- Mo5As4Se [P-6m2], spin-orbit: if heavy: phonons alone in r2SCAN, at 300 K phonon-limited electrical resistivity at room temperature (r2SCAN, including any spin-orbit correction) 16.87 μΩ cm, electron λ_mfp (300 K, r2SCAN, any SOC correction applied) 8.9 nm
- HfTiSi2Te2 [P4mm], spin-orbit: if heavy: the Boltzmann equation for a metal (on r2SCAN's electron-phonon coupling, with PBEsol's spin-orbit correction) phonon-limited electrical resistivity at room temperature (r2SCAN, including any spin-orbit correction) 21.50 μΩ cm, electron-phonon resistivity at room temperature along the direction of highest conductivity 14.77 μΩ cm, maximum-to-minimum directional resistivity ratio 16.60, electron λ_mfp (300 K, r2SCAN, any SOC correction applied) 14.3 nm, Drude relaxation time at room temperature (r2SCAN, with any spin-orbit correction) 24.1 fs, r2SCAN resistivity of a square wire of width 8 nm at room temperature, including any spin-orbit correction 34.4 μΩ cm
- YThN2 [I41/amd], spin-orbit: if heavy: the Boltzmann equation for a metal (on r2SCAN's electron-phonon coupling, with PBEsol's spin-orbit correction) phonon-limited electrical resistivity at room temperature (r2SCAN, including any spin-orbit correction) 14.29 μΩ cm, r2SCAN electron-phonon resistivity at room temperature in the lowest-resistivity direction, including any SOC correction 13.99 μΩ cm, ratio of worst-direction to best-direction resistivity in r2SCAN, after any SOC correction 1.07, electron λ_mfp (300 K, r2SCAN, any SOC correction applied) 9.6 nm, electron momentum relaxation time at room temperature (Drude model) 10.8 fs, r2SCAN resistivity of a square wire of width 8 nm at room temperature, including any spin-orbit correction 27.7 μΩ cm
- Na3PrN [P4/nmm], spin-orbit: if heavy: phonons alone in r2SCAN, at 300 K phonon-limited electrical resistivity at room temperature (r2SCAN, including any spin-orbit correction) 8.43 μΩ cm, electron λ_mfp (300 K, r2SCAN, any SOC correction applied) 26.8 nm
- YGaAl2 [P4/mmm], spin-orbit: if heavy: phonons alone in r2SCAN, at 300 K phonon-limited electrical resistivity at room temperature (r2SCAN, including any spin-orbit correction) 12.01 μΩ cm, electron λ_mfp (300 K, r2SCAN, any SOC correction applied) 11.0 nm
- CuAl3Se [R-3m], spin-orbit: if heavy: phonons alone in r2SCAN, at 300 K phonon-limited electrical resistivity at room temperature (r2SCAN, including any spin-orbit correction) 71.40 μΩ cm, electron λ_mfp (300 K, r2SCAN, any SOC correction applied) 8.5 nm
- TiTc2Sb [Fm-3m], spin-orbit: if heavy: the Boltzmann equation for a metal (on r2SCAN's electron-phonon coupling, with PBEsol's spin-orbit correction) phonon-limited electrical resistivity at room temperature (r2SCAN, including any spin-orbit correction) 11.92 μΩ cm, r2SCAN electron-phonon resistivity at room temperature in the lowest-resistivity direction, including any SOC correction 11.92 μΩ cm, ratio of worst-direction to best-direction resistivity in r2SCAN, after any SOC correction 1.00, electron λ_mfp (300 K, r2SCAN, any SOC correction applied) 11.0 nm, Drude relaxation time at room temperature (r2SCAN, with any spin-orbit correction) 22.9 fs, r2SCAN resistivity of a square wire of width 8 nm at room temperature, including any spin-orbit correction 22.7 μΩ cm
- HfN [P63/mmc], spin-orbit: if heavy: the Boltzmann equation for a metal (on r2SCAN's electron-phonon coupling, with PBEsol's spin-orbit correction) phonon-limited electrical resistivity at room temperature (r2SCAN, including any spin-orbit correction) 32.64 μΩ cm, electron-phonon resistivity at room temperature along the direction of highest conductivity 20.51 μΩ cm, maximum-to-minimum directional resistivity ratio 2.26, electron λ_mfp (300 K, r2SCAN, any SOC correction applied) 15.3 nm, Drude relaxation time at room temperature (r2SCAN, with any spin-orbit correction) 24.2 fs, r2SCAN resistivity of a square wire of width 8 nm at room temperature, including any spin-orbit correction 39.4 μΩ cm
- Sr2YN2 [P-3m1], spin-orbit: if heavy: phonons alone in r2SCAN, at 300 K phonon-limited electrical resistivity at room temperature (r2SCAN, including any spin-orbit correction) 6.18 μΩ cm, electron λ_mfp (300 K, r2SCAN, any SOC correction applied) 82.9 nm
- Co2GaAs [Pmm2], spin-orbit: if heavy: phonons alone in r2SCAN, at 300 K phonon-limited electrical resistivity at room temperature (r2SCAN, including any spin-orbit correction) 8.96 μΩ cm, electron λ_mfp (300 K, r2SCAN, any SOC correction applied) 13.1 nm
- Ca4Pd3Ag [Im-3m], spin-orbit: if heavy: phonons alone in r2SCAN, at 300 K phonon-limited electrical resistivity at room temperature (r2SCAN, including any spin-orbit correction) 8.51 μΩ cm, electron λ_mfp (300 K, r2SCAN, any SOC correction applied) 23.0 nm
- LiCa2MgN2 [R3m], spin-orbit: if heavy: phonons alone in r2SCAN, at 300 K phonon-limited electrical resistivity at room temperature (r2SCAN, including any spin-orbit correction) 11.35 μΩ cm, electron λ_mfp (300 K, r2SCAN, any SOC correction applied) 42.1 nm